Task: estimate the r²SCAN+rVV10 result for the reaction SiH3(NiPr2) → SiH3* + NiPr2* (dissociative adsorption) on bare ZrO2(-111) (monoclinic) (in-plane supercell area of 1.33 nm²).
Answer: change in the cell's outward dipole (with the products adsorbed, from the surface before the step) 0.30 e Å

Q: What does r²SCAN+rVV10 give for the etch step CH2F2(g) → CH2F (on 1 O and 1 Sn) + F (on 1 Sn) (CH2F2 breaking its C-F bond) on bare rutile SnO2(110) (1.29 nm² cell) (remark: sensitive to the slab's thickness)?
A: The change in the cell's outward dipole (with the products adsorbed, from the surface before the step) is 0.21 e Å.

Q: What does r²SCAN+rVV10 give for the reaction O-Zr(MeCp)2(OMe)* + NH3 → O-Zr(MeCp)2(NH2)* + MeOH (co-reactant's ligand exchange; following O-H* + Zr(MeCp)2Me(OMe) → O-Zr(MeCp)2(OMe)* + CH4; the grafted Zr is bonded to one O of the surface) on OH-terminated α-cristobalite SiO2(101) with 4.9 OH nm⁻² as single silanols (in-plane supercell area of 1.63 nm²)?
A: The change in the cell's outward dipole (after the step, with any gaseous product gone, from the surface before the step) is -0.07 e Å.

Task: estimate the r²SCAN+rVV10 result for the etch step FNO(g) → F (held as an anion, near the surface but with no covalent bond to it) + NO (near the surface, with no covalent bond to it), with none of the surface's bonds parted, where the NO is held as a cation (the first reaction of FNO near the Si-Si back bond of (*Si)2(*SiCl)SiCl) on (100) silicon with a 2×1 dimer reconstruction and every dimer atom singly Cl-terminated (simulation cell of 1.18 nm²).
Answer: change in the cell's outward dipole (with the products adsorbed, from the surface before the step) 0.45 e Å

Task: estimate the r²SCAN+rVV10 result for the etch step *GaF2 + F2(g) → *GaF2-F + F (on 1 P), where F is shared with Ga (F2 splitting its F-F bond; once the site has reacted with 2 F2) on bare GaP(110) (1.25 nm² cell) (remark: the molecule first splits at other atoms; the saddle covers only a later part of the step).
Answer: change in the cell's outward dipole (at the transition state, from the surface before the step) -0.08 e Å